Computed values

Crystal; System; Method; Remark; Third-intermediate (adduct) electronic energy relative to the reactants at infinite separation [kJ mol⁻¹]; Electronic energy of TS4 (Ge–O bond cleavage) relative to the separated reactants [kJ mol⁻¹]; Electronic energy ΔE of the product complex referenced to the free reactants [kJ mol⁻¹]
the aqueous cleavage of the Ge-O bond of Ge(OH)3-OSiH3 (a cluster model of SiGe's oxide) by water; 4 further explicit waters, in pure water, associative path; ωB97M-V/SMD//B3LYP-D4; this method missed its lab check; -28.6; -25.0; -41.0